DFT results

* triclinic Bi<sub>3</sub>SbO<sub>7</sub> (No. 2): DD-RSH-CAM with spin-orbit coupling calculated energy by which the lowest direct gap exceeds the band gap with the DD-RSH-CAM functional 0.07 eV
* hexagonal SnAgCa (No. 187): DFT-PBEsol magnetic moment per atom 0.00 Bohr magnetons per atom
* Pb2AsI (R-3m): r2SCAN+rVV10 density 7.85 g/cm³, formation energy with respect to competing phases -23 meV per atom, cohesion energy 3.05 eV/atom, density of states at the Fermi level 0.03 per eV per atom
* trigonal ZnMgTeS (No. 156): r2SCAN+rVV10 heat of formation -1.04 eV/atom
* orthorhombic Dy<sub>2</sub>Se<sub>2</sub>S (No. 62), (101) facet: r2SCAN+rVV10 surface energy 0.48 J/m2
* trigonal Zn<sub>2</sub>Pt<sub>2</sub>Ba<sub>3</sub>As<sub>4</sub> (No. 164), (01-14) facet: DFT-r2SCAN work function 3.68 eV
* orthorhombic CuGeAsS (No. 29): r2SCAN+rVV10 modulus of rigidity (G) 39 GPa, modulus of elasticity in tension 101 GPa
* orthorhombic Ga<sub>3</sub>Y<sub>3</sub>Si (No. 44): DFT-r2SCAN heat of formation -0.79 eV/atom
* trigonal Ta<sub>2</sub>Ca<sub>4</sub>O<sub>9</sub> (No. 165): DFT-r2SCAN percentage of the positive CTE contribution offset by negative-Grüneisen modes at 300 K (r2SCAN) 1 %, mean linear thermal expansion coefficient at 300 K within the full quasi-harmonic approximation (r2SCAN) 8.3 ×10⁻⁶ K⁻¹
* rhombohedral In<sub>4</sub>C<sub>3</sub> (No. 166), (0001) facet: DFT-r2SCAN surface energy 0.43 J/m2
* cubic ordered InSb<sub>0.75</sub>P<sub>0.25</sub> (No. 215): DFT-HSE06 calculated minimum vertical gap between the valence and conduction bands 0.38 eV, calculated band gap in the presence of spin-orbit coupling 0.17 eV
* Mn14FeGa (Cmmm): r2SCAN+DMFT at 600 K with a fixed double counting, paramagnetic, with an assumed rate for phonons dc resistivity ρ at T = 600 K (DMFT) 131 micro-ohm cm, thermopower at 600 K from DMFT -4.3 μV K⁻¹